Computed values

Calculations on Ge2 Mo1 O7 (No. 11) with r2SCAN+rVV10 yield a density ρ of 4.71 g/cm^3, an energy relative to the most stable decomposition products of 160 meV atom⁻¹ and a cohesive energy per atom of 5.22 eV atom⁻¹.
Calculations on F15 Fe3 Mo2 (No. 12) with r2SCAN+U yield an average volume per atom of 17.1 Å³/atom.
With r2SCAN+rVV10, we obtain for K4Cu2(O2)(OH)6·10H2O (P-1) a theoretical smallest direct band-gap energy Eg,dir of 1.83 eV.
Calculations on Ca5 Ge6 Hf3 O28 Si1 Te1 (No. 6) with DFT (r2SCAN) yield a total magnetic moment per atom of 0.00 μB/atom.
With DFT (r2SCAN), we obtain for Co2 Ga3 (No. 116) a density ρ of 8.05 g/cm^3, an energy relative to the most stable decomposition products of 189 meV atom⁻¹, a cohesive energy per atom of 3.60 eV atom⁻¹ and a N(EF) of 0.55 per eV per atom.
Calculations on Bi2 Co1 O6 Sn1 (No. 146) with r2SCAN+U+rVV10 yield an average volume per atom of 13.2 Å³/atom.
With r2SCAN+rVV10, we obtain for Ag3 Cl6 Ru1 (No. 176) an average volume per atom of 21.2 Å³/atom.
With DFT (r2SCAN), we obtain for Cu1 O3 V1 (No. 167) a theoretical band gap Eg of 0.00 eV.
Calculations on KCuMnF6 (P42/mmc) with a test of r2SCAN+U's magnetic order (no splitting calculated) (remark: not an altermagnet) yield a mean altermagnetic spin-splitting energy calculated with the HSE06 hybrid functional of 0.000 eV.
Calculations on In1 N2 Sc2 (No. 71) with DFT (r2SCAN) yield a total magnetic moment per atom of 0.00 μB/atom.
Calculations on As2 Se1 Zn4 (No. 123) with r2SCAN+rVV10 yield a total magnetic moment per atom of 0.00 μB/atom.
Calculations on As4 Co1 Ni3 Sc1 (No. 14) with r2SCAN+rVV10 yield a density ρ of 7.29 g/cm^3, an energy relative to the most stable decomposition products of 60 meV atom⁻¹, a cohesive energy per atom of 4.55 eV atom⁻¹ and a N(EF) of 0.37 per eV per atom.
With r2SCAN+U, we obtain for Al2 O4 V1 (No. 12) a ΔEf of -2.98 eV atom⁻¹.
With DFT (r2SCAN), we obtain for Ca1 O4 Rb1 V1 (No. 11) an average volume per atom of 17.5 Å³/atom.
Calculations on Ru3Te5 (C2/c) with r2SCAN+rVV10 yield a total magnetic moment per atom of 0.00 μB/atom.
Calculations on NdHfAl2 (R3m) with DFT (r2SCAN) yield an average volume per atom of 21.4 Å³/atom.
With r2SCAN+rVV10, we obtain for Cr1 Cs4 F1 K4 N9 O5 (No. 1) an average volume per atom of 20.6 Å³/atom.
Calculations on Cr1 P4 Sn3 (No. 123) with r2SCAN+rVV10 yield an average volume per atom of 19.8 Å³/atom.
Calculations on Bi1 Ca1 O5 P1 (No. 14) with r2SCAN+rVV10 (remark: the crystal is unstable) yield an energy required to liberate one O2 molecule of 3.54 eV per molecule.
With r2SCAN+rVV10, we obtain for Ge3 Se4 (No. 166) a density ρ of 5.73 g/cm^3, an energy relative to the most stable decomposition products of 69 meV atom⁻¹, a cohesive energy per atom of 3.48 eV atom⁻¹ and a N(EF) of 0.35 per eV per atom.
Calculations on SrCo2GeO6 (C2/c) with r2SCAN+U yield an average volume per atom of 12.2 Å³/atom.
With r2SCAN+U+rVV10, we obtain for Cr3 O12 Si4 (No. 5) a ΔEf of -2.73 eV atom⁻¹.
Calculations on Mo1 O6 Zn3 (No. 146) with derived from AFQMC on cohesion (with the RPA's size correction) yield a cohesive energy gain due to electron correlation of 2.32 eV atom⁻¹.
With r2SCAN+rVV10, we obtain for As4 Mg3 Sb2 (No. 12) an average volume per atom of 26.8 Å³/atom.
Calculations on ordered Ta0.5Nb0.5Ir4 (No. 38) with revTPSS yield an average volume per atom of 14.5 Å³/atom.
With DFT (r2SCAN), we obtain for F2 O3 Si2 (No. 183) a G-modulus of 20 GPa and a Young's modulus of 51 GPa.
With r2SCAN+U, we obtain for Al1 O5 Ru1 V1 (No. 14) a largest site-resolved magnetic moment of 1.50 μ_B, a saturation magnetic polarisation Js of 0.23 T and an energy change from FM to the most stable non-FM ordering of -9 meV per magnetic atom.
With DFT (r2SCAN), we obtain for CaF2 (calcium difluoride) (No. 70) an energy relative to the most stable decomposition products of 314 meV atom⁻¹.
Calculations on Br1 Cl1 Co1 (No. 24) with r2SCAN+U yield a bulk modulus K of 9 GPa.
With r2SCAN+U, we obtain for Ni2PtO4 (Pbam) a stabilization energy of the best altermagnetic state over the best non-altermagnetic state of -0.8 meV per magnetic atom.
Calculations on N3 P1 Zn2 (No. 9) with DFT (r2SCAN) yield a bulk modulus K of 192 GPa.
Calculations on NiPdSi (Pnma) with DFT (r2SCAN) yield a ΔEf of -0.63 eV atom⁻¹.